Simulation summary

Q: What does transition-state theory on rev-vdW-DF2//r2SCAN+rVV10 give for the reaction O-H* + MoOCl4 → O-MoOCl3* + HCl on α-cristobalite SiO2(101) with 4.9 single silanols per nm² (1.63 nm² cell, gas at 10 Pa) (remark: not checked against measurements)?
A: The Ea,des of the gaseous product at 250 °C (Arrhenius) is 0.35 eV and the log10(k_des/s⁻¹) of the gaseous product at 250 °C is 12.5.

Q: What does transition-state theory on rev-vdW-DF2//r2SCAN+rVV10 give for the reaction [C4H4N]* + HfCp(NMe2)3 → NMe2* + [C4H4N]Hf(C5H5)(NMe2)2 (HfCp(NMe2)3 = (cyclopentadienyl)tris(dimethylamido)hafnium) at a full inhibitor layer of pyrrole (bound by pyrrole + OH* → C4H4N* + H2O; 3.3 per nm²) on amorphous HfO2 film surface with an areal OH density of 6.7/nm² (in-plane cell area 1.19 nm², pressure of the gas 10 Pa) (remark: not checked against measurements; one patch of a glass that a learned potential made; with estimated vibrations)?
A: The Ea,des of the gaseous product at 250 °C (Arrhenius) is 0.86 eV and the log10(k_des/s⁻¹) of the gaseous product at 250 °C is 12.9.

Q: What does transition-state theory on optB88-vdW//r2SCAN+rVV10 give for the reaction O-H* + Hf(OiPr)4 → O-Hf(OiPr)3* + iPrOH (Hf(OiPr)4 = tetraisopropoxohafnium) on β-Si3N4(0001) with 6.0 OH and 6.0 NH per nm² (1.50 nm² cell, gas at 10 Pa) (remark: not checked against measurements; the slab has a lower form)?
A: The Ea,des of the gaseous product at 250 °C (Arrhenius) is 0.81 eV and the log10(k_des/s⁻¹) of the gaseous product at 250 °C is 10.8.